First-principles data

MgCoPd6 (space group P4/mmm, tetragonal) by optB88-vdW → density of states within about 0.4 eV of the Fermi level 1.102 states/eV per atom, spin polarisation near the Fermi level -35.45 %, largest spin moment on one atom 1.947 μB
Mo2CrPtN (space group P4/mmm, tetragonal), neutral molybdenum antisite on the platinum site, 30-atom cell by DFT (r2SCAN) (remark: doubtful) → density of states within about 0.4 eV of the Fermi level 0.663 states/eV per atom, spin polarisation near the Fermi level -4.76 %, net spin moment of the cell 7.767 μB, largest spin moment on one atom 2.366 μB
SrY3Zn4 (space group P4/mmm, tetragonal), neutral hydrogen interstitial, 32-atom cell by v2-sregTM → density of states within about 0.4 eV of the Fermi level 0.749 states/eV per atom
Pt3Al (space group I4/mcm, tetragonal), nickel at the aluminum position, 25% Ni by HISS → density of states within about 0.4 eV of the Fermi level 0.385 states/eV per atom, spin polarisation near the Fermi level -11.98 %, net spin moment of the cell 1.154 μB, largest spin moment on one atom 0.983 μB
GePTe3 (space group P21/m, monoclinic) by MS-B86bl → density of states within about 0.4 eV of the Fermi level 0.451 states/eV per atom
L21 NbRu2Al, calcium at the niobium position, 1 in 8 by DFT (PBEsol) → density of states within about 0.4 eV of the Fermi level 0.492 states/eV per atom
BaPdP (space group P213, cubic), sulfur at the phosphorus position, 1 in 16 by DFT (PBEsol) → density of states within about 0.4 eV of the Fermi level 0.417 states/eV per atom
Pd3Te4 (space group I41/amd), Ni substituting for Pd (4-fold site), 1 in 12 by DFT (r2SCAN) → density of states within about 0.4 eV of the Fermi level 0.552 states/eV per atom
Sr2Rh3PtGa4 (space group P-4m2) by HISS → density of states within about 0.4 eV of the Fermi level 0.299 states/eV per atom
AgCu7 (space group P2/m, monoclinic), neutral copper vacancy (site 1 of 5), 32-atom cell by r2SCAN+D4 → density of states within about 0.4 eV of the Fermi level 0.279 states/eV per atom
K2HfTaO6 (space group Fm-3m), neutral Hf vacancy, 40-atom cell by rev-vdW-DF2 → density of states within about 0.4 eV of the Fermi level 0.747 states/eV per atom
Pt3In (space group C2/m), neutral H interstitial, 32-atom cell by r2SCAN+SOC → density of states within about 0.4 eV of the Fermi level 0.534 states/eV per atom
ZrTiSeTe3 (space group Pm, monoclinic) by MS1 → density of states within about 0.4 eV of the Fermi level 0.346 states/eV per atom
Mo2Si5C7 (space group R3m) by GFN1-xTB (tight binding) → density of states within about 0.4 eV of the Fermi level 0.291 states/eV per atom
HfRuNiSi2 (space group I-4m2, tetragonal) by DFT (PBEsol) → density of states within about 0.4 eV of the Fermi level 0.463 states/eV per atom
SrPt3P (space group C2/m, monoclinic), barium at the strontium position, 1 in 6 by rev-vdW-DF2 → density of states within about 0.4 eV of the Fermi level 0.392 states/eV per atom